Simulation summary

cubic Na$_4$FeI$_6$F (F$\bar{4}$3m)
functional: r2SCAN+U+rVV10
electron DOS effective mass: 2.0 m0
N$_c$ at 300 K: 7e+19 cm⁻³
energy separation to the next conduction band of the same spin: 0.13 eV
hole effective mass m$_p$*: 2.7 m0
hole DOS mass m$_{dh}$: 4.2 m0
effective density of states for holes at T = 300 K: 2.1e+20 cm⁻³

tetragonal MoPd$_6$Al (P4/mmm)
functional: r2SCAN
density of states at the Fermi level: 0.42 per eV per atom

orthorhombic YNiIr$_2$Si$_2$ (Imma)
functional: r2SCAN
EFG tensor eigenvalue V$_{zz}$ for Y: -4.90 ×10²¹ V/m²
quadrupole asymmetry parameter for yttrium: 0.47
EFG tensor eigenvalue V$_{zz}$ for Ni: -1.63 ×10²¹ V/m²
quadrupole asymmetry parameter for nickel: 0.82
magnitude of the Ni quadrupole coupling constant: 6.38 MHz
highest Ni NQR frequency: 3.53 MHz

monoclinic C$_4$H$_{18}$B$_{12}$ (C2/c)
functional: r2SCAN+rVV10
effective mass of electrons: 8.40 m0